{"compound": "tetragonal Mg5AgSn4", "space_group": "P4/mmm, No. 123", "system": "(110)-oriented surface, 7.0-Å-thick slab", "method": "HSE06", "work function [eV]": 4.09}
{"compound": "monoclinic In8Ga4Sb5P7", "space_group": "C2, No. 5", "method": "LDA", "remark": "doubtful: it includes the strain energy of another functional's geometry", "formation energy referenced to the P-4m2 phases of In2GaP3 and In2GaSb3 [meV/atom]": 44.05}
{"compound": "rhombohedral Mn3GaVSe8", "space_group": "R3m, No. 160", "system": "neutral selenium vacancy (next to 1 Ga, 2 Mn and 1 V), 26-atom simulation cell", "method": "PBEsol", "remark": "doubtful", "mean radial shift ⟨Δr⟩ of the defect's first neighbours (negative if inward) [angstrom]": -0.110, "maximum host-atom displacement [angstrom]": 0.719}
{"compound": "orthorhombic HgZn2O3", "space_group": "Fdd2, No. 43", "system": "(010)-oriented surface, 10.2-Å-thick slab", "method": "PBEsol", "ionization potential (IP) [eV]": 5.76}
{"compound": "rhombohedral Y4Cu2ZnGa", "space_group": "R-3m, No. 166", "system": "neutral yttrium vacancy (next to 4 Cu, 3 Ga and 1 Zn), relative to the pure elements, supercell of 32 atoms", "method": "r²SCAN", "remark": "doubtful", "formation energy E_f [eV]": 2.27}
{"compound": "tetragonal ZrTa5Ir2", "space_group": "P-4m2, No. 115", "method": "PBEsol", "E_f [eV/atom]": -0.46}
{"compound": "Ti3Sn", "space_group": "Cmcm", "system": "(010) surface, 10.4 Å film", "method": "HSEsol", "remark": "doubtful: it includes the strain energy of another functional's geometry", "surface energy [J/m²]": 1.94}
{"compound": "Mg5Y6Bi", "space_group": "Immm", "method": "TM", "electronic DOS in a window of about ±0.4 eV centered on the Fermi energy [states/eV per atom]": 0.815}
{"compound": "tetragonal Sr7Bi3O2", "space_group": "I4/mmm, No. 139", "method": "PBEsol", "electronic DOS in a window of about ±0.4 eV centered on the Fermi energy [states/eV per atom]": 0.442}
{"compound": "orthorhombic MgZnV2O6", "space_group": "Amm2, No. 38", "method": "PBEsol", "polycrystalline longitudinal sound velocity [km s⁻¹]": 6.951, "aggregate shear-wave velocity VS [km s⁻¹]": 3.037, "Debye temperature from elastic constants [K]": 424.9}
{"compound": "chalcopyrite AgInSe2", "system": "tantalum atom occupying a silver lattice site, 1 out of 8", "method": "HSE06", "substitution energy [eV]": 2.86}
{"compound": "Na5MoNO4", "space_group": "Cmcm", "system": "C substituting for N, 1 in 4", "method": "PBEsol", "remark": "doubtful: differences from other cells or methods may come from unequal k-meshes, smearings or other settings", "maximum local spin moment [Bohr magnetons]": 0.361}
{"compound": "hexagonal HfPtGe", "space_group": "P-62m, No. 189", "system": "(10-10)-oriented surface, 11.6-Å-thick slab", "method": "r2SCAN-L", "work function [eV]": 3.79}
{"compound": "HfTiGe2O8", "space_group": "Pmmm", "system": "N substituting for O (next to 2 Ge and 1 Ti), 1 in 32", "method": "mTASK", "net spin magnetisation per cell [Bohr magnetons]": 1, "maximum local spin moment [Bohr magnetons]": 0.705}
{"compound": "trigonal ScIn2N3", "space_group": "P-3m1, No. 164", "system": "(10-10)-oriented surface, 11.3-Å-thick slab", "method": "r2SCAN+D3(BJ)-ATM", "computed bandgap energy [eV]": 0.00}
{"compound": "rhombohedral Mg2Cd3STe4", "space_group": "R3m, No. 160", "method": "PBEsol", "C13 [GPa]": 28.15, "C33 [GPa]": 68.37, "C44 [GPa]": 11.35, "Poisson's ratio (Hill)": 0.351, "polycrystalline longitudinal sound velocity [km s⁻¹]": 3.491, "aggregate shear-wave velocity VS [km s⁻¹]": 1.671}
{"compound": "monoclinic SnInS2Br", "space_group": "P21/m, No. 11", "system": "free-standing 2D crystal, 1L nanosheet", "method": "WC", "ionization potential (IP) [eV]": 5.95}
{"compound": "tetragonal CaAg2AlS4", "space_group": "I-42m, No. 121", "system": "neutral silver vacancy, 32-atom simulation cell", "method": "SCAN", "electronic DOS in a window of about ±0.4 eV centered on the Fermi energy [states/eV per atom]": 0.261}
{"compound": "Ag2Cu5", "space_group": "R-3m", "system": "(11-20) surface, 5.3 Å film", "method": "r²SCAN", "mean nearest-neighbour distance [angstrom]": 2.477, "film thickness (nucleus to nucleus) [angstrom]": 4.445, "minimum distance between any two atoms [angstrom]": 2.403}
{"compound": "monoclinic Ca2HfZrSb4", "space_group": "P2/m, No. 10", "system": "neutral antimony on the hafnium site, relative to the pure elements, supercell of 32 atoms", "method": "PBEsol", "formation energy E_f [eV]": 2.08}
{"compound": "trigonal Cs2NaMnH6", "space_group": "P-3m1, No. 164", "system": "(11-20)-oriented surface, 6.2-Å-thick slab", "method": "MS0", "ionization potential (IP) [eV]": 2.20}
{"compound": "cubic Sr2TiRuO6", "space_group": "Fm-3m, No. 225", "system": "neutral titanium on the strontium site, relative to the pure elements, supercell of 40 atoms", "method": "r²SCAN", "formation energy E_f [eV]": 1.40}
{"compound": "trigonal La2Au6Al", "space_group": "P-3m1, No. 164", "method": "SevenNet-l3i5 (machine-learned potential)", "remark": "without LO-TO splitting", "highest optical phonon frequency at Γ [cm^-1]": 260}
{"compound": "ZnPbTi4N2", "space_group": "P-6m2", "system": "O substituting for N, 25% O", "method": "rVV10", "electronic DOS in a window of about ±0.4 eV centered on the Fermi energy [states/eV per atom]": 0.667}